* TiN (space group Fm-3m), ordered alloy with C on 1 of 8 N sites, neutral Ti8N7C cell of symmetry Fm-3m, in tension along [100], other stresses relaxed: r2SCAN (remark: not checked against measurements; earlier instabilities weren't tested; the pure host has one before its peak; too small to tell from the k-mesh's error) Δσ_ideal/σ_ideal(pure host) -0.7 %